Simulation summary

| Formula | Case | Functional | Smallest harmonic vibrational wavenumber ν̃_min [1/cm] |
|---|---|---|---|
| gaseous MgC11H21NO3, the monomer of Mg2(dmamp)2(acac)2 | from the crystal with space group P-1, 1 formula unit per primitive cell | rev-vdW-DF2 | 12 |
| gaseous In2(tmeda)(Me)6 | corresponding to a hypothetical crystal of space group P21/c with a primitive cell of 2 formula units, packed as in the Ga analogue | rev-vdW-DF2 | 8 |